{"compound": "C replacing O near the interface of an amorphous SiO2 layer on amorphous InGaZnO4", "system": "2.2 Å into the a-InGaZnO4 from interface 2", "method": "HSE", "remark": "one site in one model; one charge is only metastable; the glass itself may hold the carrier; includes a wider rearrangement of the stack; an unsure charge correction; this method missed its lab check", "transition level above valence band of amorphous InGaZnO4 (+6/+4) [eV]": 3.52, "transition level above valence band of amorphous InGaZnO4 (+6/+2) [eV]": 3.18}